RPBE//rev-vdW-DF2 predicts that the reaction HfCp2Cl2* + SiH3* → HfCp2Cl* + SiH3Cl* on Si-terminated HfSi(210) (axes b < c < a) (remark: only an estimate, as no saddle converged) has an activation barrier from the separately adsorbed reactants of 1.55 eV.
rev-vdW-DF2 gives the reaction Ir(C2H4)2(acac)* + O* → Ir(CH3C(O)CC(CH3)O)(C2H4)2* + OH* on Ir(111) precovered with 7.4 O per nm² (1.61 nm² cell, acac: acetylacetonate) (remark: this method missed its lab check on clean surfaces' barriers) an activation barrier from the separately adsorbed reactants of 1.37 eV.